First-principles data

Calculations on Hf₅Si₃(0001)/SrF₂(111) with r2SCAN+rVV10 (remark: this method failed a lab check: work of separation) yield a work of separation of 0.94 J/m².
With r2SCAN+rVV10, we obtain for Au(111)/BaB₂Se₆(001) (remark: this method failed a lab check: work of separation) a work of separation of 0.57 J/m².
Calculations on TiN(100)/InBr(010) with r2SCAN+rVV10 (remark: this method failed a lab check: work of separation) yield a work of separation of 0.50 J/m².
With r2SCAN+rVV10, we obtain for MoO₃(100)/hexagonal CdSe(112̄0) a work of separation of 0.22 J/m², a shortest distance across of 2.82 Å and an interface dipole of 0.90 eV.
Calculations on 2L-FeCl₂ with r2SCAN+rVV10 yield a work of separation of 0.206 J/m², a shear stiffness of 11.0 GPa/nm and a gap between the layers' outermost nuclei of 3.077 Å.
Calculations on Fe₄N(100)/LaCuOS(001) with r2SCAN+rVV10 (remark: this method failed a lab check: work of separation) yield a work of separation of 2.05 J/m².
Calculations on K(110) deposited on Nb-terminated Nb₂AlC(0001) with r2SCAN+rVV10 yield a work of separation of 1.09 J/m², a work of adhesion (at most twice the metal's surface energy) of 0.26 J/m², a contact angle of 0 degrees and a spacing of 3.23 Å.
Calculations on SbI₃(101̄1)/CaO₂(001) with r2SCAN+rVV10 yield a work of separation of 0.20 J/m², a shortest distance across of 3.02 Å and an interface dipole of 0.08 eV.
With r2SCAN+rVV10, we obtain for ThNi₂(101̄1)/HoAs(100) a work of separation of 1.76 J/m², a shortest distance across of 2.39 Å and a contact potential of -0.64 eV.
With r2SCAN+rVV10, we obtain for RuGa₂(111)/hexagonal Si₃N₄(101̄0) a work of separation of 2.31 J/m², a shortest distance across of 1.92 Å and an interface dipole of -0.89 eV.
With r2SCAN+rVV10, we obtain for C2/m CuAl(11-2) on P42/mnm FeGa3(101) (remark: this method failed a lab check: work of separation) a work of separation of 2.92 J/m².
Calculations on P6/mmm SrPd5(11-21) on Cmc21 Si2N2O(110) with r2SCAN+rVV10 (remark: this method failed a lab check: work of separation) yield a work of separation of 2.28 J/m².
With r2SCAN+rVV10, we obtain for Sc₂O₃(100)/SnSe(010) (Cmcm) a work of separation of 0.99 J/m², a shortest distance across of 2.08 Å and an interface dipole of -1.08 eV.
With r2SCAN+rVV10, we obtain for Pt₂Si(112)/PrCd(100) a work of separation of 3.24 J/m², a shortest distance across of 2.82 Å and a contact potential of 2.40 eV.
Calculations on Ga(010) on LaB6(111) (calcium hexaboride structure) with r2SCAN+rVV10 yield a work of separation of 1.38 J/m², a work of adhesion (at most twice the metal's surface energy) of 1.38 J/m² and a spacing of 1.89 Å.
Calculations on BaZnOS(001)/Cu₂CdSiSe₄(010) with r2SCAN+rVV10 yield a work of separation of 0.47 J/m², a shortest distance across of 2.27 Å and an interface dipole of -0.67 eV.
With r2SCAN+rVV10, we obtain for YNiSb(110)/KNdTe₂(101̄4) a work of separation of 0.90 J/m², a shortest distance across of 2.65 Å and an interface dipole of -0.05 eV.
Calculations on ZnGa₂Te₄(100)/NbRuSb(100) with r2SCAN+rVV10 yield a work of separation of 1.25 J/m², a shortest distance across of 2.54 Å and an interface dipole of 1.60 eV.
With r2SCAN+rVV10, we obtain for Ti₂AlN(0001)/Ba₄As₂O(101) (remark: this method failed a lab check: work of separation) a work of separation of 1.69 J/m².
With r2SCAN+rVV10, we obtain for Ti₃AlN(100)/cubic LaAlO₃(110) (remark: this method failed a lab check: work of separation) a work of separation of 1.73 J/m².
Calculations on Cu(111) on AlN(11−20) (wurtzite structure) with r2SCAN+rVV10 (remark: this method failed its lab check) yield a work of separation of 1.71 J/m², a work of adhesion (at most twice the metal's surface energy) of 1.71 J/m² and a contact angle of 94 degrees.
With r2SCAN+rVV10, we obtain for ScGe(010)/Cu₂ZnGeSe₄(001) (remark: this method failed a lab check: work of separation) a work of separation of 1.51 J/m².
Calculations on Pnma NiGe(001) on Fm-3m YSb(100) with r2SCAN+rVV10 yield a work of separation of 1.20 J/m², a shortest distance across of 2.59 Å and a contact potential of 0.45 eV.
With r2SCAN+rVV10, we obtain for bcc W(110)/ZnSiAs₂(110) (remark: this method failed a lab check: work of separation) a work of separation of 3.09 J/m².